crystal  case  theory  remark  separation above the conduction band edge of the valley at 0.25 of the way from K to H, undoped host [eV]  change in the conduction valley energy at 0.25 of the K→H path relative to the band edge due to doping [eV]  energy depth of the K valence valley under the valence band edge, undoped host [eV]  change on doping of the energy by which the K valence valley sits below EV [eV]
2H-WSe₂ (P63/mmc) with a substitutional F_Se density of 6.7×10²⁰ cm⁻³ (2.08% of the Se sublattice)  bulk layered crystal, periodic array of neutral dopants, at the undoped r2SCAN+rVV10 lattice, site symmetry m, no spin-orbit coupling  TASK on r2SCAN+rVV10 geometries  not checked against measurements; another form is close in energy, and other methods may prefer it  0.097  -0.012  0.222  0.010